Calculated properties

When Al3 Mo1 Pt12 (P4/mmm) is calculated with r²SCAN, the μ_Mo is 0.67 Bohr magnetons.
We ran r²SCAN on Ca2Ni3RhSn4 (P-4m2) and found that its μ_Rh is 0.13 Bohr magnetons.
We ran r²SCAN on Cu1 O8 Rb1 Ru2 (R$\bar{3}$) and found that its μ_Cu is -0.42 Bohr magnetons and its μ_Ru is 0.51 Bohr magnetons.
We ran r²SCAN on N1 Pa1 Sn1 (P4/nmm) and found that its μ_Pa is 0.39 Bohr magnetons.
We ran r2SCAN+U on Cr1 O8 V1 Y2 (F222) and found that its μ_Cr is 0.78 Bohr magnetons.
We ran r2SCAN+rVV10 on NbV2Se6 (C2/m) and found that its μ_Nb is 0.17 Bohr magnetons and its μ_V is 1.42 Bohr magnetons.
We ran r2SCAN+U on Cl6 Cs2 K1 U1 (Fm$\bar{3}$m) and found that its μ_U is 2.70 Bohr magnetons.
We ran r²SCAN on Ca2 La1 Sc1 (P4mm) and found that its μ_La is 0.11 Bohr magnetons and its μ_Sc is 0.10 Bohr magnetons.
When Cr2 F8 Li1 Mn1 (Cmm2) is calculated with r2SCAN+U, the μ_Mn is -4.25 Bohr magnetons.
When K3 O6 Sr2 U1 (C2/m) is calculated with r2SCAN+U, the μ_U is 0.91 Bohr magnetons.
We ran r²SCAN on As2 Ba1 Cr1 Ni1 (I$\bar{4}$m2) and found that its μ_Cr is 2.74 Bohr magnetons, its μ_Ni is -0.70 Bohr magnetons and its μ_As is -0.15 Bohr magnetons.
We ran r2SCAN+U on Cr2 Cu1 Mn3 O24 P6 (P1) and found that its μ_Cu is -1.01 Bohr magnetons.
We ran r²SCAN on Ge2 Pd1 Sc6 (P$\bar{6}$2m) and found that its μ_Pd is 0.09 Bohr magnetons and its μ_Ge is -0.06 Bohr magnetons.
We ran r2SCAN+rVV10 on H2 I2 Pa1 (R$\bar{3}$m) and found that its μ_Pa is 0.73 Bohr magnetons.
We ran r2SCAN+rVV10 on K2CrSe3 (C2/c) and found that its μ_Cr is 2.22 Bohr magnetons.
We ran r²SCAN on Ti4CrCo10Ge5 (R-3m) and found that its μ_Cr is 2.44 Bohr magnetons.